First-principles data

| crystal | space group | case | theory | local magnetic moment on the solute atom [μB] | defect-induced magnetic moment change ΔM [μB] |
|---|---|---|---|---|---|
| Co | Fm-3m | Ta on Co's site | PBEsol | -0.3 | -5.8 |